Simulation summary

gas-phase reaction Ru(allyl)2(cod) → Ru(allyl)2 + cod, cod: 1,5-cyclooctadiene by CCSD(T)//PBE0-D3(BJ) (remark: not checked against measurements; a ground state's spin is unsure) -> bond dissociation enthalpy (BDE) at 298 K 259.2 kJ mol⁻¹
gas-phase reaction NbF5(NCMe) → NbF5 + MeCN, NCMe: acetonitrile by ωB97M(2)//PBE0-D3(BJ) (remark: not checked against measurements) -> bond dissociation enthalpy (BDE) at 298 K 83.2 kJ mol⁻¹
gas-phase reaction WOF4(NHMe2) → WOF4 + HNMe2 by ωB97M-V//PBE0-D3(BJ) (remark: this method missed its lab check) -> bond dissociation enthalpy (BDE) at 298 K 119.8 kJ mol⁻¹, ΔG (298 K, 1 bar) 70 kJ mol⁻¹, ΔG (500 K, 1 bar) 36 kJ mol⁻¹, ΔG (700 K, 1 bar) 2 kJ mol⁻¹
gas-phase reaction Si(NMe2)3(acac) → Si(NMe2)2(acac) + NMe2, acac: acetylacetonato by CCSD(T)//PBE0-D3(BJ) (remark: not checked against measurements) -> bond dissociation enthalpy (BDE) at 298 K 204.5 kJ mol⁻¹
the gas-phase reaction Al(CF3)Cl2 → AlCl2 + CF3 by ωB97M-V//PBE0-D3(BJ) (remark: not checked against measurements) -> bond dissociation enthalpy (BDE) at 298 K 327.9 kJ mol⁻¹, ΔG (298 K, 1 bar) 280 kJ mol⁻¹, ΔG (500 K, 1 bar) 246 kJ mol⁻¹, ΔG (700 K, 1 bar) 213 kJ mol⁻¹
gas-phase reaction AuMe(C2H4) → AuMe + C2H4 by CCSD(T)//PBE0-D3(BJ) -> bond dissociation enthalpy (BDE) at 298 K 107.2 kJ mol⁻¹
gas-phase reaction Zn(NMe2)(OiPr) → Zn(NMe2) + OiPr by CCSD(T)//PBE0-D3(BJ) (remark: not checked against measurements) -> bond dissociation enthalpy (BDE) at 298 K 386.1 kJ mol⁻¹
the gas-phase reaction InMe2(hfac) → InMe2 + hfac, hfac: hexafluoroacetylacetonato by CCSD(T)//PBE0-D3(BJ) (remark: not checked against measurements) -> bond dissociation enthalpy (BDE) at 298 K 430.9 kJ mol⁻¹
gas-phase reaction ZnCl(NC4H8) → ZnCl + NC4H8, NC4H8: pyrrolidino by ωB97M-V//PBE0-D3(BJ) (remark: not checked against measurements; unsure, as CCSD(T) disagrees) -> bond dissociation enthalpy (BDE) at 298 K 270.4 kJ mol⁻¹, ΔG (298 K, 1 bar) 222 kJ mol⁻¹, ΔG (500 K, 1 bar) 187 kJ mol⁻¹, ΔG (700 K, 1 bar) 151 kJ mol⁻¹
gas-phase reaction InCl2(OH) → InCl(OH) + Cl by CCSD(T)//PBE0-D3(BJ) (remark: not checked against measurements) -> bond dissociation enthalpy (BDE) at 298 K 358.5 kJ mol⁻¹
gas-phase reaction WOF4(OMe2) → WOF4 + Me2O by ωB97M(2)//PBE0-D3(BJ) (remark: this method missed its lab check) -> bond dissociation enthalpy (BDE) at 298 K 92.5 kJ mol⁻¹
gas-phase reaction SeH(OSiMe3) → SeH + OSiMe3 by ωB97M-V//PBE0-D3(BJ) (remark: not checked against measurements) -> bond dissociation enthalpy (BDE) at 298 K 258.7 kJ mol⁻¹, ΔG (298 K, 1 bar) 215 kJ mol⁻¹, ΔG (500 K, 1 bar) 184 kJ mol⁻¹, ΔG (700 K, 1 bar) 154 kJ mol⁻¹
gas-phase reaction CH4 → CH3 + H by ωB97M-V//PBE0-D3(BJ) -> bond dissociation enthalpy (BDE) at 298 K 438.7 kJ mol⁻¹, ΔG (298 K, 1 bar) 402 kJ mol⁻¹, ΔG (500 K, 1 bar) 376 kJ mol⁻¹, ΔG (700 K, 1 bar) 348 kJ mol⁻¹
the gas-phase reaction Mg(thd)2 → Mg(thd) + thd, thd: 2,2,6,6-tetramethyl-3,5-heptanedionato by ωB97M-V//PBE0-D3(BJ) (remark: not checked against measurements) -> bond dissociation enthalpy (BDE) at 298 K 542.8 kJ mol⁻¹, ΔG (298 K, 1 bar) 473 kJ mol⁻¹, ΔG (500 K, 1 bar) 422 kJ mol⁻¹, ΔG (700 K, 1 bar) 372 kJ mol⁻¹
gas-phase reaction GeH2(PH3) → GeH2 + PH3 by r2SCAN-D4//PBE0-D3(BJ) (remark: not checked against measurements) -> bond dissociation enthalpy (BDE) at 298 K 104.7 kJ mol⁻¹
gas-phase reaction TaF5(C2H4) → TaF5 + C2H4 by PBE0-D3(BJ) (remark: not checked against measurements) -> bond dissociation enthalpy (BDE) at 298 K 36.2 kJ mol⁻¹, reaction entropy at 298 K and 1 bar 139 J/(mol K)